Simulation summary

crystal, symmetry, system, method, remark, result
Pt3AgIn2, #123, -, r2SCAN, -, calculated band-gap energy 0.0 eV
rock-salt AlN, -, "+1.5% strain along [001], no Poisson relaxation", PBEsol, -, average electron effective mass 0.39 m_e
PdCo2Sn4, #12, -, r2SCAN, -, density of states within about 0.2 eV of the Fermi energy 0.590 states/eV per atom
SrCu2SiS4, #112, at 4.5 gigapascals, PBEsol, doubtful, average electron effective mass 0.29 m_e
Cu2SiSe4, #121, "under biaxial strain of +2.4% in the (110) plane, other dimensions fixed", PBEsol+DMFT, -, largest long-lived d-shell local moment in the paramagnetic state 0.028 μB; highest instantaneous on-site magnetic moment of the d electrons 0.434 μB; effective mass enhancement 1.012
Sr4PBiSe, #107, -, PBEsol, -, volume 36 Å3/atom
FeCoPtPd, Pmmm, -, r2SCAN-L, -, net spin moment 1.4 Bohr magnetons per atom
TaRuNiSi3, #160, -, LAK, -, density of states within about 0.2 eV of the Fermi energy 0.343 states/eV per atom